DFT results

We ran r²SCAN on HoMoB4 (Pbam, no. 55) (at 300 K) and found that its wavenumber below which modes carry 50% of the heat in a polycrystal with 100 nm grains is 108 1/cm and its wavenumber below which modes carry 90% of the heat in a polycrystal with 100 nm grains is 397 1/cm.

We ran r2SCAN+U on 2H delafossite copper(I) ferrite (at 600 K) and found that its wavenumber below which modes carry 50% of the heat in a polycrystal with 100 nm grains is 111 1/cm and its wavenumber below which modes carry 90% of the heat in a polycrystal with 100 nm grains is 271 1/cm.